Compound & Symmetry & Functional & Remark & E_f [eV atom⁻¹] \\
\hline
Ta3WC4 & C2/c & RPBE & doubtful: it includes the strain energy of another functional's geometry & -0.42 \\
GeYSbS4 & I-4m2 & SevenNet-l3i5 (machine-learned potential) & - & -0.82 \\
Mo2CuAl5 & P4/mmm & PET-MAD-S 1.6 (machine-learned potential) & - & -0.28 \\
YPt2InBi & P4/nmm & DFT-PBE & doubtful: it includes the strain energy of another functional's geometry & -0.50 \\